Calculated properties

TaN(100) (cubic, clean, distorted), N atom (bonded to 2 C and Hf, and to Ta of the surface; N-C 1.47 Å, N-Hf 2.29 Å, N-surface Ta 2.30 Å; one of 2 alike) of intact adsorbed Hf(NMe2)4, adsorbed at an areal density of 0.65/nm² / r2SCAN on r2SCAN+rVV10 geometries (remark: the thin slab distorts; the surface is metastable, as it has a lower form) / ground-state Bader charge of N -1.28 e
aluminium nitride (AlN), Hf-for-Al substitution adjacent to a Hf-for-Al substitution, charge -2, atom: N with 2 Al at 1.76 to 1.83 Å and 2 Hf at 2.10 Å, 2.1 Å from the defect / DFT-r2SCAN / ground-state Bader charge of N -2.14 e / Bader charge difference Δq of N (defective minus pristine crystal) 0.26 e
clean β-Si₃N₄(0001) surface, surface N atom (bonded to 3 Si, and to Si of the adsorbate; 0.1 Å below the adsorbate-free surface's top heavy atom) beside intact adsorbed SiH(NMe2)3, adsorbed at an areal density of 0.67/nm² / r2SCAN on r2SCAN+rVV10 geometries (remark: the surface is metastable, as it has a lower form; at best metastable, as a reacted form is lower) / ground-state Bader charge of N -2.32 e / Bader charge on N in the core-hole state, including the charge of the hole -1.76 e
gallium monophosphide (GaP), H interstitial adjacent to a N-for-P substitution, charge +1, atom: N with 1 H at 1.03 Å and 3 Ga at 2.06 Å, part of the defect / DFT-r2SCAN / ground-state Bader charge of N -1.28 e
aminated m-HfO₂(001) with 3.8 bridging NH₂/nm² and 3.8 bridging OH/nm², N atom (bonded to 2 H and N; accepting an H bond from N, donating an H bond to O) of intact adsorbed N2H4, adsorbed at an areal density of 0.95/nm² / r2SCAN on r2SCAN+rVV10 geometries (remark: the surface is metastable, as it has a lower form) / ground-state Bader charge of N -0.83 e / Bader charge on N in the core-hole state, including the charge of the hole -0.92 e / Bader electrons gained by the adsorbate upon core-hole creation (overestimates the charge transfer) 0.17
GaN(101̄0) with one NH₂ on each surface Ga atom and one H on each surface N atom, surface N atom (bonded to 3 Ga, and to Ga of the adsorbate; 1.7 Å below the adsorbate-free surface's top heavy atom) beside the adsorbed product of the step N-GaMe2* + NH3 → N-GaMe(NH2)* + CH4 (earlier: GaMe3 binds at N-H and loses Me as CH4), adsorbed at an areal density of 1.01/nm² / r2SCAN on r2SCAN+rVV10 geometries (remark: the product may have lower forms) / ground-state Bader charge of N -1.61 e / Bader charge on N in the core-hole state, including the charge of the hole -1.35 e